DFT results

tetragonal As2 Rh5 in P4/nmm, #129 was studied in r2SCAN+rVV10, where its crystal density equals 10.49 g cm⁻³, its decomposition energy (negative if stable) equals 44 meV/atom, its cohesive energy of the solid equals 5.43 eV atom⁻¹ and its electronic density of states at the Fermi level N(EF) equals 0.54 per eV per atom.
Mg5V3O8 in R-3m was studied in r2SCAN+U, where its G-modulus equals 123 GPa and its Young modulus equals 298 GPa.